DFT results

## Bi2Te3, sheet, two layers, parallel, Te over a deeper Te
HSE06 hybrid DFT results
VBM depth below vacuum: 5.22 eV

## WSe<sub>2</sub> (tungsten diselenide), 2D sheet, two layers, turned 180°, Se over Se
HSE06@PBE results
VBM depth below vacuum: 5.31 eV

## CdCl<sub>2</sub> (cadmium chloride), 2D sheet, two layers, parallel, Cl over Cl
SCAN results
VBM depth below vacuum: 8.39 eV

## MoS<sub>2</sub> (molybdenum disulfide), 2D sheet, two layers, turned 180°, S over a hollow
HSE06 hybrid DFT results
VBM depth below vacuum: 5.84 eV

## Zn2PI, sheet, two layers, turned 180°, I over P
PBE+D3 results
remark: doubtful
VBM depth below vacuum: 4.40 eV

## WS2, sheet, two layers, parallel, S over W
DFT (PBE) results
remark: doubtful
VBM depth below vacuum: 5.28 eV

## ordered In<sub>0.5</sub>Ga<sub>0.5</sub>S, 2D sheet, two layers, parallel, S over Ga
HSE06 hybrid DFT results
remark: doubtful
VBM depth below vacuum: 6.25 eV

## PtSeTe, 2D sheet, two layers, turned 180°, Te over Se
SCAN results
remark: doubtful
VBM depth below vacuum: 5.74 eV

## Bi<sub>2</sub>SeTe<sub>2</sub>, 2D sheet, two layers, turned 180°, Te over Te
HSE06@PBE results
remark: doubtful
VBM depth below vacuum: 5.95 eV

## WSeTe, sheet
optB86b-vdW results
remark: doubtful
VBM depth below vacuum: 5.45 eV

## GeC (germanium carbide), 2D sheet, two layers, parallel, C over C
HSE06 hybrid DFT results
VBM depth below vacuum: 5.10 eV

## PbSb<sub>2</sub>Te<sub>4</sub>, 2D sheet, two layers, parallel, Te over Sb
rev-vdW-DF2 results
VBM depth below vacuum: 5.01 eV

## GaS (gallium(II) sulfide), 2D sheet, two layers, parallel, S over Ga
PBE+D3(BJ) results
VBM depth below vacuum: 5.93 eV

## SnZnTe2, sheet, two layers, turned 180°, Te over a hollow
PBEsol+D3(BJ) results
remark: doubtful
VBM depth below vacuum: 5.62 eV

## BiAsSe<sub>2</sub>Te, 2D sheet
PBE+D3(BJ) results
remark: doubtful
VBM depth below vacuum: 5.69 eV

## GaSe (gallium selenide), 2D sheet
r2SCAN meta-GGA results
VBM depth below vacuum: 6.14 eV